PBEsol on r2SCAN+rVV10 geometries predicts that the Al/o-HfO2/Al stack in short circuit ((001)-oriented Pca2_1 film, (111)-oriented metal) (8 cation planes thick, fcc Al strained to fit the film, abrupt single-domain model, polarization counted from cubic fluorite) (remark: the same calculation in r2SCAN+rVV10 missed its lab check; the electrode is strained by up to 7.3%; includes any change in the interface's bonding) has a change in the electron barrier on polarization switching (pointing away from the electrode minus toward it) of -0.19 eV.